Calculated properties

Ta (tantalum metal) (Im-3m), B interstitial at the 1/2⟨111⟩ 71° mixed dislocation, Burgers vector 1/2⟨111⟩, line along ⟨111⟩, glide plane (110), one defect per 8.5 Å of line
functional: GGA-PBEsol
shortest interatomic distance to B at the core: 2.26 angstrom
Löwdin Q(B), core site: -0.79 e
distance r from the core center, most stable site: 0.8 angstrom
excess Voronoi volume of the lowest-energy site, evaluated in the undecorated dislocation core: 0.3 %

SiC (P63mc), interstitial B at the threading edge (a-type) dislocation, 4H polytype, Burgers vector 1/3⟨11-20⟩, line along [0001], glide plane (1-100), lowest core structure found, one defect per 10.1 Å of line
functional: r2SCAN meta-GGA
nearest-neighbor distance of B at the dislocation core, charge state 0: 1.55 angstrom
net atomic charge of B at the dislocation core from Löwdin population analysis, charge state 0: -0.07 e
local magnetic moment of B at the dislocation core, charge state 0 (Hirshfeld partitioning): 0.01 μB
distance of the lowest-energy site from the dislocation core centre, charge state 0: 0.3 angstrom
ΔV/V (Voronoi) of its most favorable site in the clean core (q = 0): 21.8 %